At the r2SCAN+rVV10 level, a (100)-oriented surface of C14I3InO14Re4 (space group P-1, No. 2) (remark: perhaps lowered by a distortion) shows a γ_surf of 0.07 J m⁻².

According to r2SCAN, Ba2Pd17 (space group R-3m, No. 166) has a cell volume per atom of 17.6 Å3/atom.

According to r2SCAN+rVV10, the neutral point defect Va_S in AgGaHg2S4 (space group I-42m, No. 121) has a neutral vacancy formation energy E_f for the highest-electronegativity element of 1.62 eV and a total magnetic moment change ΔM upon vacancy formation of 0.00 μB.

According to r2SCAN, the (010) surface of PtGe4 (space group Ccce) has a work function φ of 4.73 eV.

According to r2SCAN, against HSE06's band edges, the point defect Be_Si in KP3Si2 (space group C2/c, No. 15) has an acceptor energy level E_A measured from the top of the valence band of 1.12 eV and a distance of the deepest charge transition level from the closer band edge of 0.56 eV.

At the r2SCAN+rVV10 level, LiMnF6 (space group R-3) shows a modulus of rigidity of 25 GPa and an E of 58 GPa.

At the r2SCAN level, GdGeMn (space group P4/nmm, No. 129) shows a formation enthalpy of -0.70 eV per atom.

According to HSE06 with spin-orbit coupling where it matters, at 300 K, AgSbSe (space group Pnma, No. 62) has a hole density-of-states effective mass (HSE06) of 0.29 mₑ.